Calculated properties

Formula & Case & Theory & Remark & Result \\
\hline
gas-phase reaction Mn(iPrCp)2 → Mn(iPrCp) + iPrCp & - & a collision-limit estimate on ωB97M(2)//PBE0-D3(BJ) & not checked against measurements; the functionals disagree widely; far from the other functionals; a ground state's spin is unsure & log10 of an upper bound on the high-pressure rate constant in s⁻¹ (200 °C) -21.8; log10 of an upper bound on the high-pressure rate constant in s⁻¹ (300 °C) -14.0; log10 of an upper bound on the high-pressure rate constant in s⁻¹ (400 °C) -8.5 \\
Mo(110) (clean surface) & Mo(CO)6 adsorbed on a full inhibitor layer of pyridine (bound by pyridine → C5H4N* + ½ H2; 4.6 per nm²), 1.54 nm² cell, gas at 10 Pa & transition-state theory on r2SCAN+rVV10 & not checked against measurements; with estimated vibrations & log10 of the equilibrium fractional coverage by the intact molecule, ignoring reactions (250 °C) -9.1 \\
amorphous multicomponent oxide with In, Ga and Zn cations in a mole ratio of 4:1:1 & In atom (bonded to 6 O; 3.24 Å from the defect) at an O vacancy holding one H (charge +1; as H on metal; the missing O was bonded to 3 In and 1 Ga; nearest metals In at 2.2 Å, In at 2.3 Å, Zn at 2.8 Å, In at 2.8 Å and Ga at 3.3 Å) & r2SCAN & not checked against measurements; a learned potential made the glass; without the cell's charged background, about 0.2 eV higher per unit of positive charge; with the core hole its sign may differ & initial-state In 1s binding-energy shift (relative to its element's mean in the defect-free film) 0.15 eV; initial-state In 1s binding-energy shift (relative to the same atom without the defect) -0.28 eV \\
oxygen vacancy (V_O) in amorphous indium zinc oxide with In:Zn = 5:1 & 174-atom sample no. 5 & HSE06 + transition-state theory with r2SCAN prefactors & a learned potential made the glass; not checked against measurements; corrected for the glass's own relaxation & log10 of the defect's diffusivity in cm²/s (charge +2, at 100 °C) -14.8; log10 of the defect's diffusivity in cm²/s (charge +2, at 200 °C) -12.2; log10 of the defect's diffusivity in cm²/s (charge +2, at 300 °C) -10.5; log10 of the defect's diffusivity in cm²/s (charge +2, at 400 °C) -9.4 \\
amorphous indium-zinc oxide (2:1 In:Zn) & O atom (neighbours Zn at 1.92 Å (which has 4 O), Zn at 1.97 Å (4 O), Zn at 2.03 Å (4 O), In at 2.22 Å (6 O); 2.7 Å from the defect) at an O vacancy holding two H (charge 0; as two H on metals; the missing O was bonded to 2 In and 2 Zn; nearest metals In at 2.1 Å, Zn at 2.2 Å, Zn at 2.3 Å, In at 2.3 Å and Zn at 3.3 Å) & LAK on r2SCAN geometries & such values missed their lab check; a learned potential made the glass & quadrupole coupling C_Q of ¹⁷O -2.68 MHz; field-gradient asymmetry η 0.31 \\
single Ba impurity in carbon-doped silicon oxide (SiCOH) with 25% CH$_{2}$ bridging & charge +1, Fermi level at mid-gap, mean over cells' lowest sites & HSE06 on r2SCAN geometries & not checked against measurements; the glass is a bond-switching model & solution energy (against a free Ba atom) -2.20 eV \\
amorphous indium-zinc oxide (1:1 In:Zn) & O atom (bonded to 2 In and 2 Zn at 1.98 to 2.18 Å), defect-free, quenched sample 3 & r2SCAN & such values missed their lab check; a learned potential made the glass & quadrupole coupling C_Q of ¹⁷O 3.57 MHz; field-gradient asymmetry η 0.88 \\
O-vacancy defect in low-density a-InGaZnO$_{4}$ (5.24 g cm⁻³) & 168-atom sample no. 8 & HSE06 & a learned potential made the glass; not checked against measurements & long-range migration barrier from the deepest site (charge +2) 1.72 eV \\